DFT results

In-Zn-O in the amorphous phase (In:Zn at. ratio 1:3), O atom (bonded to 1 In and 3 Zn; 3.03 Å from the defect) at an O vacancy (charge 0; the missing O was bonded to 2 In and 2 Zn; nearest metals Zn at 1.6 Å, Zn at 1.8 Å, In at 1.9 Å, In at 2.8 Å and Zn at 2.9 Å) by LAK on r2SCAN geometries (remark: such values missed their lab check; a learned potential made the glass) -> electric quadrupole coupling constant C_Q of the O-17 nucleus -2.58 MHz
amorphous HfO2 film surface with an areal OH density of 6.7/nm², reaction O-H* + Hf(NMe2)4 → O-Hf(NMe2)3* + HNMe2 (Hf(NMe2)4 = tetrakis(dimethylamido)hafnium) at a full inhibitor layer of acetylacetone (enol) (bound by Hacac + OH* → C5H7O2* + H2O; 3.3 per nm²), 1.19 nm² cell by HSE06-D3(BJ)//r2SCAN+rVV10 (remark: not checked against measurements; a surface atom is drawn up, over an unknown barrier; from a constrained structure, not a true saddle; one patch of a glass that a learned potential made; the top may be a constrained point on the way into the layer; the true top may be higher) -> ΔETS (vs. separated reactants) 1.49 eV, activation barrier from the adsorbed state 2.30 eV, ΔETS, inhibited minus uninhibited surface, each at its best site 3.54 eV
an isolated pair of neutral Xe and Ta atoms, lowest electronic state found, relative to the separate atoms by scalar-relativistic Hartree-Fock (remark: not checked against measurements; lacks spin-orbit coupling, which matters here) -> interatomic potential energy U(r) at r = 3.25 Å 0.390 eV, interatomic potential energy U(r) at r = 3.5 Å 0.280 eV
(100) silicon substrate, originally bare with buckled dimers in a p(2×2) pattern, that has taken up 10.2 × 10¹⁴ F atoms cm⁻², recoil ejection of SiF2 from the surface, kick along the outward normal to the group SiF2 as a whole, which has 2 Si-Si bonds to the surface and whose Si lies 1.49 Å below the highest atom, 1.18 nm² cell at 0 K by RPBE on r2SCAN geometries (remark: the same calculation in r2SCAN missed its lab check on differences between elements' cohesive energies) -> rigid separation energy of neutral SiF2 from the surface (no atoms relaxed) 2.56 eV
CH2C(O)CHC(CH)O* → CH2C(O)CHC(C)O* + H* on Ru(10-11) by rev-vdW-DF2 (remark: this method missed its lab check) -> forward activation barrier from the adsorbed reactant 0.46 eV
N DB with two Si back bonds near the Si3N4/Al0.25Ga0.75N interfaces on the polar faces, 3.3 Å into the amorphous Si3N4 from interface 2, the N face, (000-1), of Al0.25Ga0.75N against Si3N4, total charge 0, reaction: N• + H2 → N-H + H by HISS (remark: one path at one site in one model; the released atom ends up bonded, not free; an end point may not be fully relaxed; not checked against measurements) -> reaction energy from isolated reactants to isolated products 0.02 eV
one W adatom on free-standing graphene with a ring vacancy, i.e. six atoms of one hexagon missing, where it lands by r2SCAN+rVV10 (remark: the spin state depends on the k-mesh) -> W magnetic moment (Hirshfeld) 2.66 μ_B, net magnetic moment (spin) 2 μ_B
an isolated pair of neutral Ne and Pb atoms, lowest electronic state found, relative to the separate atoms by scalar-relativistic ωB97M-V (remark: not checked against measurements) -> interatomic potential energy U(r) at r = 0.6 Å 711.5 eV, interatomic potential energy U(r) at r = 0.7 Å 420.5 eV, interatomic potential energy U(r) at r = 0.8 Å 261.2 eV
TiN(001)/a-ZrO2/TiN(001) stack with an interstitial O, 2.0 Å from the electrode's outer plane at interface 2, 8.6×10¹³ per cm² by DFT (PBEsol) (remark: one site in one model; the defect moves or rebonds away from this site) -> electron transfer to the electrode from the defect (QTAIM/Bader), number of electrons -0.19, net Bader charge of the O atom -1.27 e
bare W(110) surface, reaction Hf(NMe2)4 → C8H23HfN4* + H* (by C-H scission; Hf(NMe2)4 = tetrakis(dimethylamido)hafnium) at a full inhibitor layer of pyridine (bound by pyridine → C5H4N* + ½ H2; 4.7 per nm²), less one molecule per cell,, 1.48 nm² cell, gas at 10 Pa by transition-state theory on rev-vdW-DF2//r2SCAN+rVV10 (remark: not checked against measurements; assumes that the H is carried off; the inhibitors move aside, over an unknown barrier; with estimated vibrations) -> log10(r_net / s⁻¹) per site at 150 °C, competing reactions neglected -12.3, log10(r_net / s⁻¹) per site at 250 °C, competing reactions neglected -11.3, log10(r_net / s⁻¹) per site at 350 °C, competing reactions neglected -10.5
amorphous SiO2 surface model (OH coverage = 4.1 nm⁻²), band of the bend of OH bonded to Si (mixed with the rock of CH3 bonded to N; the higher in wavenumber of 2 such; one mode per cell) at the reacting site after the step O-H* + SiMe3(NMe2) → O-SiMe2(NMe2)* + CH4, 1.5 nm² cell by rev-vdW-DF2 (remark: not checked against measurements; one small patch, and a learned potential made the glass; the product may have lower forms) -> out-of-plane IR intensity per cell 19 km/mol
gaseous SiCpF3, name: (cyclopentadienyl)trifluorosilane by ωB97X-D3(BJ) -> maximum F-Si-F angle 108 °
gas-phase reaction GeCl(OH)3 → GeCl(OH)2 + OH by PBE0-D3(BJ) -> Ge-O bond distance to the departing ligand in the reactant complex 1.742 Å, total Wiberg-Mayer bond index to the leaving ligand 0.82, relaxed stretching force constant of the bond being broken 433 N/m, Bader charge of the leaving ligand in the reactant -0.60 e, electronic bond dissociation energy without fragment relaxation 432 kJ/mol
the gas-phase dissociative electron attachment e⁻ + SnMe2(tBu) → SnMe(tBu) + CH3⁻ by r2SCAN-D4//ωB97X-D3(BJ) (remark: not checked against measurements) -> 0 K thermochemical limit for the reaction 1.83 eV
ZnF2 (110), reaction Zn* + F* + Ga(NMe2)3(g) → Zn(NMe2)* + GaF(NMe2)2(g) at a top Zn atom (originally bonded to 5 F), 1.65 nm² cell by r2SCAN+rVV10 (remark: not checked against measurements) -> reaction energy of the ligand's uptake 0.23 eV
β-silicon nitride, interstitial C, charge -2, C1 symmetry by PBEsol at r2SCAN's lattice -> length of the defect's C-N bond 1.488 Å
N(CH3)3-covered Al/Co-terminated CoAl(110), 0.91 nm² cell by optB88-vdW//rev-vdW-DF2 (remark: not checked against measurements) -> coverage-averaged adsorption energy at 1.1/nm², per adsorbate, negative when stable -1.02 eV, coverage-averaged adsorption energy at 2.2/nm², per adsorbate, negative when stable -0.83 eV
gas-phase dissociative electron attachment e⁻ + 1,4-C6H4F2 → C6H4F⁻ (SMILES Fc1cc[c]cc1) + F, parent molecule: 1,4-difluorobenzene by CCSD(T)//ωB97X-D3(BJ) (remark: not checked against measurements) -> 0 K thermochemical limit for the reaction 4.05 eV
antipolar orthorhombic Pbca Hf0.5Zr0.5O2, clamped to the polar phase's (111) plane at -1% biaxial strain, in its own lowest orientation, one quasi-random Hf16Zr16O64 cell by DFT (r2SCAN) (remark: not checked against measurements) -> energy relative to the polar orthorhombic Pca2_1 film -16.3 meV per formula unit
unsaturated bond on a Si atom bonded to three other Si atoms, close to the interface of HfSiO4 on Si(001), 0.6 Å into the Si from interface 1, the upper (001) face of Si against HfSiO4, total charge 0, reaction: Si• + H2 → Si-H + H by LC-ωPBE (remark: one path at one site in one model; the released atom ends up bonded, not free; the same calculation in HSE06 missed its lab check) -> Ea (forward) 1.03 eV
reduced-density amorphous InGaZnO4 (ρ = 5.53 g cm⁻³), Zn atom (bonded to 5 O; 3.61 Å from the defect) at interstitial H (charge +1; as a hydroxyl; nearest metals Zn at 2.4 Å, In at 2.6 Å, In at 2.7 Å, Ga at 2.9 Å and In at 3.4 Å) by HSE06 on r2SCAN geometries (remark: such values missed their lab check; a learned potential made the glass; includes a lasting rearrangement of the glass) -> ⁶⁷Zn quadrupolar coupling constant C_Q -6.3 MHz
gas-phase dissociative electron attachment e⁻ + SnH2(PMe3) → SnH(PMe3)⁻ + H by r2SCAN-D4//ωB97X-D3(BJ) (remark: not checked against measurements; a ground state's spin is unsure) -> 0 K thermochemical limit for the reaction 2.22 eV
AuCd-type MoPt, (101) top surface, current in that plane and perpendicular to [010], single crystal with fully diffuse surfaces by r2SCAN + a Boltzmann size-effect model (remark: not checked against measurements; its bulk resistivity comes from a calculation that missed its lab check) -> line resistivity at 295 K (5 nm CD, aspect ratio 1) 56.5 μΩ cm, line resistivity at 295 K (10 nm CD, aspect ratio 1) 40.8 μΩ cm, line resistivity at 295 K (20 nm CD, aspect ratio 1) 32.7 μΩ cm
dissociative electron ionisation of an isolated RuH(CO) molecule giving neutral Ru(CO), H⁺ and 2 outgoing electrons by B2GP-PLYP-D3(BJ)//ωB97X-D3(BJ) (remark: not checked against measurements) -> 0 K thermochemical limit for the reaction 16.31 eV